Computed values

According to hybrid DFT (HSE06), the Hg_C defect in carbon (Fd-3m) (charge -1, spin 1/2, about C3v symmetry, nucleus: C with 4 C at 1.54 to 1.57 Å, 4.7 Å from the atom with the most spin, mean of 3 alike) has a principal ¹³C hyperfine value (smallest in size) of 7.05 MHz, a principal ¹³C hyperfine value (middle in size) of 7.19 MHz, a principal ¹³C hyperfine value (largest in size) of 9.02 MHz and a core-polarization part of the isotropic ¹³C hyperfine coupling of -0.37 MHz. At the hybrid DFT (HSE06) level, the C_O-Mg_Zr complex in baddeleyite (zirconium(IV) oxide) (charge -1, spin 1/2, on the O site with 3 Zr at a mean 2.09 Å, about C1 symmetry, nucleus: C with 1 O at 1.40 Å, 3 Zr at 2.27 to 2.61 Å and 1 Mg at 2.50 Å, part of the defect and with the most spin) (remark: this charge is never the stable one) shows a principal ¹³C hyperfine value (smallest in size) of -11.2 MHz, a principal ¹³C hyperfine value (middle in size) of -19.0 MHz, a principal ¹³C hyperfine value (largest in size) of 147 MHz and a core-polarization part of the isotropic ¹³C hyperfine coupling of -62.1 MHz. According to hybrid DFT (HSE06), the Al_Si-Al_Si complex in 4H-carborundum (4H polytype, charge -1, spin 1/2, on the hexagonal site of Si and the hexagonal site of Si, about Cs symmetry, nucleus: C with 3 Si at 1.85 to 1.87 Å and 1 Al at 2.01 Å, 3.14 Å from the atom with the most spin, mean of 2 alike) has a principal ¹³C hyperfine value (smallest in size) of 2.10 MHz, a principal ¹³C hyperfine value (middle in size) of 2.19 MHz, a principal ¹³C hyperfine value (largest in size) of 51.2 MHz and a core-polarization part of the isotropic ¹³C hyperfine coupling of -18.8 MHz. According to hybrid DFT (HSE06), the C_B-C_N complex in boron nitride (F-43m) (charge +1, spin 1/2, about Cs symmetry, nucleus: C with 1 C at 1.50 Å and 3 N at 1.51 to 1.52 Å, part of the defect, 1.5 Å from the atom with the most spin) has a principal ¹³C hyperfine value (smallest in size) of -15.2 MHz, a principal ¹³C hyperfine value (middle in size) of -17.3 MHz, a principal ¹³C hyperfine value (largest in size) of -17.4 MHz and a core-polarization part of the isotropic ¹³C hyperfine coupling of 1.81 MHz.